{"compound": "ferroelectric Pca2_1 Hf0.5Zr0.5O2(111) film sandwiched between Ru(0001) electrodes under short-circuit conditions", "system": "6 cation planes thick, ordered alloy, hcp Ru strained to fit the film, abrupt single-domain model, polarization counted from cubic fluorite, with 1/2 O removed and 1/2 N added for each outermost cation at its top interface", "method": "TASK on r²SCAN+rVV10 geometries", "remark": "not checked against measurements; such voltages were far off in lab checks, mostly with the wrong sign", "(φ_n^top − φ_n^bottom)/e at zero displacement field [V]": -0.29}
{"compound": "ferroelectric Pca2_1 Hf0.5Zr0.5O2(001) film sandwiched between Mo(110) electrodes under short-circuit conditions", "system": "8 cation planes thick, ordered alloy, bcc Mo strained to fit the film, abrupt single-domain model, polarization counted from cubic fluorite, with 1/2 O removed and 1/2 N added for each outermost cation at its top interface", "method": "RPBE on r²SCAN+rVV10 geometries", "remark": "not checked against measurements; such voltages were far off in lab checks, mostly with the wrong sign", "(φ_n^top − φ_n^bottom)/e at zero displacement field [V]": -0.09}
{"compound": "a shorted capacitor of polar (Pca21) Hf0.5Zr0.5O2 (001) between W(110) electrodes", "system": "8 cation planes thick, ordered alloy, bcc W strained to fit the film, abrupt single-domain model, polarization counted from cubic fluorite, with W in place of all the outermost cations and 1 O added for each outermost cation at its top interface", "method": "RPBE on r²SCAN+rVV10 geometries", "remark": "not checked against measurements; such voltages were far off in lab checks, mostly with the wrong sign", "(φ_n^top − φ_n^bottom)/e at zero displacement field [V]": 0.03}